Simulation summary

Within PBEsol, CoNiMn$_2$ [P4/mmm] is found to have a spectral reflectance at 589 nm of 59.61 %, a n at 589 nm of 3.893, an extinction coefficient k at 589 nm of 3.822, a n at 193 nm of 0.931 and an extinction coefficient k at 193 nm of 1.699. Sb substituting for P ($\mathrm{Sb_{P}}$) (site 3 of 3) in Ca$_2$AgCu$_3$P$_4$ [P-4m2] (x_Sb = 25%) was studied in LDA, where its spectral reflectance at 589 nm equals 43.18 %, its extinction coefficient k at 589 nm equals 2.236, its n at 193 nm equals 1.468 and its extinction coefficient k at 193 nm equals 1.948.